PBE+D3(BJ) gives Ga$_{2}$S$_{2}$Se (space group P-3m1) an enthalpy of formation of -0.4 eV/atom.

vdW-DF-cx predicts that HgCd2S2Se (space group P3m1) has an enthalpy of formation of -0.5 eV/atom.

GGA-PBEsol predicts that Hg$_{5}$S$_{3}$Se$_{2}$ (space group R3m) has an enthalpy of formation of -0.2 eV/atom.

PET-OMat-S (machine-learned potential) predicts that digallium pentatelluride (space group I4/m) has an enthalpy of formation of -0.2 eV/atom.

GGA-PBE gives K$_{2}$TaVO$_{6}$ (space group Fm-3m) an enthalpy of formation of -2.4 eV/atom.

GGA-PBE predicts that LuAl$_{2}$GaO$_{6}$ (space group R3) has an enthalpy of formation of -2.8 eV/atom.

BLYP gives Al$_{4}$NP$_{3}$ (space group R3m) (remark: doubtful: it includes the strain energy of another functional's geometry) an enthalpy of formation of -0.9 eV/atom.

GGA-PBE gives VHI (space group P6$_{3}$/mmc) an enthalpy of formation of 0.1 eV/atom.

LAK predicts that Ti$_{3}$W$_{3}$Al$_{2}$C$_{4}$ (space group P-3m1) (remark: doubtful: it includes the strain energy of another functional's geometry) has an enthalpy of formation of -0.5 eV/atom.

GGA-PBEsol gives MoZr$_{2}$N$_{3}$ (space group P-3m1) an enthalpy of formation of -1.4 eV/atom.

GGA-PBE gives TaCu (space group P-6m2) an enthalpy of formation of 0.2 eV/atom.

r²SCAN+D3(BJ) gives CdZnSe2 (space group R3m) an enthalpy of formation of -0.8 eV/atom.